Simulation summary

With GGA-PBEsol, we obtain for O substituting for C in Nb2SC MAX phase (space group P63/mmc) (1 in 8) a lattice parameter a of 3.236 angstrom, a cell length c of 11.73 angstrom, a mean dopant-site bond length (CN = 6) of 2.397 angstrom and a per-atom volume change ΔV/V0 of -0.379 %.